First-principles data

Q: What does r2SCAN+D4 give for the (001) surface of Nb5S2 (I4/mmm)?
A: The work function is 4.17 eV.